## amorphous In-Ga-Zn oxide (In:Ga:Zn = 5:1:3), O atom (bonded to 2 In and 1 Ga at 1.84 to 2.14 Å), defect-free, quenched sample 4
r²SCAN with semicore states results
remark: such values missed their lab check; a learned potential made the glass
quadrupole coupling C_Q of ¹⁷O: 5.70 MHz

## amorphous oxide with a metal composition of In:Ga:Zn = 5:1:6, O atom (bonded to 2 In and 2 Zn; 2.77 Å from the defect) at an O vacancy holding one H (charge -1; as H on metal; the missing O was bonded to 2 In and 2 Zn; nearest metals Zn at 1.9 Å, In at 2.1 Å, In at 2.1 Å, Zn at 2.5 Å and In at 3.2 Å)
HSE06 on r²SCAN geometries results
remark: such values missed their lab check; a learned potential made the glass; it may ionize in a larger cell; metals trap two of the electrons, and in HSE06 such forms are almost never as stable as charge +1
quadrupole coupling C_Q of ¹⁷O: 2.07 MHz

## zinc-blende SiGe in F-43m, Hg on Si's site, an ordered alloy, net spin 2 μB at charge 0 and 1 μB at charge -1
DD-r²SCAN results
remark: the spin is unsure; such values missed their lab check
vertical emission energy if radiative (electron capture at charge 0): 0.66 eV
vertical photoionization energy (electron release from charge -1): 0.83 eV
vertical emission energy if radiative (hole capture at charge -1): 0.26 eV
vertical photoionization energy (hole release from charge 0): 0.44 eV

## hafnon (HfSiO₄), phosphorus at the silicon position, net magnetization 0 μB (q = +1), 1 μB (q = 0)
DFT-HSE06 results
remark: one charge is never the lowest (negative U); such values missed their lab check
relaxation energy (charge +1, from the geometry of charge 0): 3.15 eV
Huang Rhys factor (charge +1, from the geometry of charge 0): 66
effective phonon energy (charge +1, along the +1/0 configuration coordinate): 45 meV
effective phonon energy (charge 0, along the +1/0 configuration coordinate): 45 meV
emission width at 0 K (hole capture at charge 0): 0.86 eV

## non-crystalline Al₂O₃ carrying 7.2 OH per nm² of surface, Cl atom (bonded to Ta) of intact adsorbed TaCl5, at a coverage of 0.90/nm²
PBEsol ΔSCF on r²SCAN+rVV10 geometries results
remark: its lab check passed, but had no case like this; one small patch, and a learned potential made the glass; the surface is metastable, as it has a lower form; a bond of the surface opens
core-level Cl 2p3/2 binding energy (from the vacuum level of the adsorbate-free surface, calibrated to one measured line): 202.75 eV

## reaction TaCl(OH)(g) + e⁻ → TaCl(g) + OH⁺(g) + 2e⁻
PBE0-D3(BJ)//ωB97X-D3(BJ) results
remark: not checked against measurements; includes a large, rough spin-orbit shift; a ground state's spin is unsure
thermochemical threshold energy at 0 K: 18.66 eV

## Σ73 (981)[-111] symmetric tilt grain boundary in bcc W
PBEsol+SOC + Landauer transport results
remark: the same calculation in r2SCAN missed its lab check
specific resistance: 0.876 fΩ m²
mean electron reflection probability: 39.9 %
Landauer conductance per area: 0.4550 ×10¹⁵ S/m²

## the aqueous equilibrium [Ga(H2O)6]³⁺ + C2O4²⁻ ⇌ [Ga(C2O4)(H2O)4]⁺ + 2 H2O, ligand, in any protonation state: oxalate
LC-ωPBE-D3(BJ)/SMD//B3LYP-D4 with no outer waters results
remark: the same calculation in ωB97M-V/SMD missed its lab check; the method's mean absolute error on like measurements is 8.8 log units
log10 of the binding constant at 25 °C: 24.7

## amorphous In-Zn-O with In:Zn = 1:1, O atom (bonded to 1 In and 2 Zn; 3.22 Å from the defect) at an O vacancy (charge 0; the missing O was bonded to 2 In and 1 Zn; nearest metals In at 1.7 Å, Zn at 2.0 Å, In at 2.2 Å, In at 3.1 Å and Zn at 3.8 Å)
DFT-r2SCAN results
remark: such values missed their lab check; a learned potential made the glass
quadrupole coupling C_Q of ¹⁷O: 4.30 MHz
field-gradient asymmetry η: 0.54

## reaction Ru(CH2CHCHCH2)(PhEt)(g) + 13/2 HCHO(g) → Ru(s) + 6 C2H2(g) + 13/2 CO(g) + 17/2 H2(g), PhEt: ethylbenzene
RPBE//rev-vdW-DF2 results
remark: this method missed its lab check, putting depositions too far uphill
electronic reaction energy: 14.87 eV
reaction free energy with each gas at 1 bar (200 °C): 3.63 eV
reaction free energy with each gas at 1 bar (300 °C): 1.72 eV
reaction free energy with each gas at 1 bar (400 °C): -0.22 eV

## pristine molybdenum (110) substrate, surface Mo atom (bonded to 10 Mo, and to N of the adsorbate; 0.1 Å above the adsorbate-free surface's top heavy atom; one of 3 alike) beside reacted Ta(NMe2)5 (split into C8H24N4Ta (on Mo) and C2H6N (on Mo)), at a coverage of 0.89/nm²
RPBE ΔSCF on r²SCAN+rVV10 geometries results
remark: its lab check passed, but had no case like this; other products may be lower
core-level Mo 3d5/2 binding energy (from the Fermi level, calibrated to one measured line): 227.72 eV
core-level Mo 3d5/2 binding-energy shift (relative to the substrate's own line): -0.18 eV

## clean Ge(001)-2x1, reaction NH3(g) → NH2* + H* (dissociative adsorption) at neighbouring atoms of two dimers in one row (bare Ge and bare Ge), 2.56 nm² supercell
rev-vdW-DF2//r²SCAN+rVV10 results
remark: not checked against measurements
adsorption energy before reaction (negative if bound): -1.01 eV
reaction energy (from the separated reactants to the product): -0.48 eV

## anatase-type TiO₂ with Ti-site co-doping by 4 Ga and 4 Sb per 8 formula units, energetically most favorable arrangement found, stress-free cell (P2/c), referred to ideal anatase axes with a ≤ b, mechanically clamped single-domain response at 0 K
r²SCAN+rVV10 with PBEsol's Born charges and ε∞ results
remark: this method missed its lab check
permittivity between fields of ±1 MV/cm (along b): 11.2
polarization induced by 1 MV/cm (along b): 0.90 μC/cm²
energy density stored at 1 MV/cm (along b): 0.45 J/cm³

## transition state of the gas-phase silylation InCp + SiH4 → In(SiH3) + CpH, singlet reaction channel
ωB97X-D3(BJ) results
magnitude of the imaginary frequency: 1445 cm-1
total Hirshfeld charge on the first reactant's atoms: 0.12 e

## amorphous oxide with a metal composition of In:Ga:Zn = 4:1:1, O atom (bonded to 3 In and 1 Zn at 2.09 to 2.40 Å), defect-free quenched configuration #2
r²SCAN with semicore states results
remark: such values missed their lab check; a learned potential made the glass
quadrupole coupling C_Q of ¹⁷O: 3.16 MHz

## zinc-blende GaP in F-43m, Zn on Ga's site next to interstitial H, charge 0, C3v symmetry, local vibrational mode: the 4th highest of 4, mostly of atoms other than the defect's H, in a phonon gap
DFT-r2SCAN results
remark: its lab check passed, but had no case like this
harmonic wavenumber: 283 cm-1

## SiC in #186, V on Si's site at the C core of the basal 90° Shockley partial, 4H polytype, Burgers vector 1/3⟨1-100⟩, line along ⟨11-20⟩, glide plane (0001), core structure: glide set, with the double-period reconstruction, one defect per 12.3 Å of line
DFT-r2SCAN results
distance from V to its nearest atom (in the bulk, charge 0): 1.96 Å
Löwdin charge of V (in the bulk, charge 0): 1.13 e
Hirshfeld moment of V (in the bulk, charge 0): 0.92 μB
relaxation volume (in the bulk, charge 0): 3.9 Å³

## Cu on Mo's site in free-standing monolayer 2H-MoTe2
dielectric-dependent range-separated hybrid r²SCAN results
remark: such values missed their lab check
transition level above valence band (+2/+1): -0.14 eV
transition level below conduction band (+2/+1): 2.05 eV
transition level relative to the vacuum level (+2/+1): -5.54 eV
transition level above valence band (+1/0): 0.56 eV
transition level below conduction band (+1/0): 1.34 eV
transition level relative to the vacuum level (+1/0): -4.84 eV

## Si(001)–SiO₂ interface model 2, Si atom (bonded to 1 O at 1.71 Å and 3 Si at 2.33 to 2.41 Å; 4.4 Å from the defect's centre; 2.7 Å into the Si from the interface) at a regular Si-Si bond with added H (charge +1; 1.9 Å into the Si from the interface) in a stack
r²SCAN ΔSCF on HSE06 geometries results
remark: atoms' shifts narrowly missed their lab check; one small model of the interface; the frozen core made Si's shifts 12% too large in test molecules
core-level Si 2p binding-energy shift (relative to the same atom without the defect): 0.32 eV

## reaction Mo(N(CH3)2)4(g) + Si2H6(g) → MoSi2(s) + 4 CH3NCH2(g) + 5 H2(g)
RPBE//rev-vdW-DF2 results
remark: this method missed its lab check, putting depositions too far uphill
electronic reaction energy: 0.82 eV
reaction free energy with each gas at 1 bar (200 °C): -4.30 eV
reaction free energy with each gas at 1 bar (300 °C): -5.21 eV
reaction free energy with each gas at 1 bar (400 °C): -6.12 eV

## amorphous oxide with a metal composition of In:Ga:Zn = 3:1:2, In atom (bonded to 6 O; 2.62 Å from the defect) at interstitial H (charge +1; as a hydroxyl; nearest metals Zn at 2.3 Å, Zn at 2.5 Å, Zn at 2.5 Å, In at 2.6 Å and In at 2.7 Å)
DFT-r2SCAN results
remark: not checked against measurements; a learned potential made the glass; without the cell's charged background, about 0.2 eV higher per unit of positive charge; with the core hole its sign may differ
initial-state In 1s binding-energy shift (relative to its element's mean in the defect-free film): 0.20 eV
initial-state In 1s binding-energy shift (relative to the same atom without the defect): 0.18 eV

## SiCl4 adsorbed on GaN(0001), with H on three in four of the top Ga atoms, coverage 0.95 per nm², reacted: split into SiH2Cl2 (with H2 from the surface, on Ga) and 2 × Cl (on Ga), 2 Si-Cl bonds opened
ωB97M-V//r²SCAN+rVV10 results
remark: not checked against measurements; the slab has an unscreened polarization field; other products may be lower
reactive adsorption energy from the gas (negative if exothermic): -1.66 eV

## shorted metal-ferroelectric-metal structure of Pca2_1 Hf₀.₅Zr₀.₅O₂(111) with Ru(0001) as top and bottom electrodes, 6 cation planes thick, ordered alloy, at -1% biaxial strain, hcp Ru strained to fit the film, abrupt single-domain model, polarization counted from cubic fluorite, planes counted from the interface that the polarization points away from
r²SCAN+rVV10 results
remark: not checked against measurements
mean cation Bader charge in cation plane 1: 2.57 e
mean cation Bader charge in cation plane 2: 2.67 e
mean cation Bader charge in cation plane 3: 2.67 e
mean cation Bader charge in cation plane 4: 2.67 e
mean cation Bader charge in cation plane 5: 2.67 e
mean cation Bader charge in cation plane 6: 2.52 e

## pristine p(2×2)-reconstructed Si(100) with buckled dimers, C atom (in C2H6Pt; bonded to 3 H and Pt; one of 2 alike) of reacted Pt(MeCp)Me3 (split into C8H13Pt (on Si) and CH3 (on Si)), at a coverage of 0.85/nm²
HSE06 ΔSCF on r²SCAN+rVV10 geometries results
remark: its lab check passed, but had no case like this; other products may be lower
core-level C 1s binding energy (from the vacuum level of the adsorbate-free surface, calibrated to one measured line): 288.70 eV